Calculated properties

formula & case & method & bond length F-Ti [Å] & bond length F-Mo (to the surface) [Å] & height above the adsorbate-free surface's top heavy atom [Å] \\
\hline
clean (110) surface of molybdenum & F atom (bonded to Ti, and to Mo of the surface; one of 3 alike) of intact adsorbed TiF4, at a coverage of 0.89/nm² & r2SCAN+rVV10 & 1.95 & 2.12 & 2.2 \\